Crystal  Case  Method  ²⁷Al CQ [MHz]  Integrated spin magnetization in the atom's Voronoi volume [electrons]
aluminum nitride  substitutional Li on the Al site (LiAl), charge -1, spin 1/2, about C3v symmetry, nucleus: Al with 4 N at 1.85 to 1.91 Å, 4.92 Å from the atom with the most spin, mean of 3 alike  PBEsol on HSE06 geometries  -3.74  0.004